First-principles data

- SnZr3O8 (Amm2): DFT (PBEsol) hole mass (harmonic mean over directions) 1.570 m_e